DFT-r2SCAN gives Cu2C2N3H2Cl2 (Imma) a ΔH$_f$ of -0.20 eV/atom.

DFT-r2SCAN predicts that Cs2LiNd(BO3)2 (Pbcm) has a ΔH$_f$ of -2.70 eV/atom.